DFT results

HSE06 predicts that antiperovskite Co3InN has a density of electronic states g(E) within roughly 0.2 eV on either side of the Fermi level of 0.128 states/eV per atom, a degree of spin polarisation around E_F of -28.38 % and a maximum local spin moment of 1.141 Bohr magnetons.
r²SCAN+SOC gives SrCa2Au3 [P4/mmm] a density of electronic states g(E) within roughly 0.2 eV on either side of the Fermi level of 0.611 states/eV per atom.